Simulation summary

According to r2SCAN on HSE06 geometries, a substitutional Bi dopant neighboring a substitutional Pt dopant (Bi_{Si}–Pt_{Si}) in diamond cubic silicon [#227] (charge 0, spin 1/2, about Cs symmetry, nucleus: Pt with 3 Si at 2.31 to 2.33 Å and 1 Bi at 2.65 Å, part of the defect and with the most spin) (remark: transition-metal guests' couplings missed their lab check; the ground state is unsure; the orbital term is left out, and may be large; in a test radical the isotropic part was over 25% off the all-electron value) has an axial ¹⁹⁵Pt hyperfine coupling b (A∥ = a + 2b) of 117 MHz.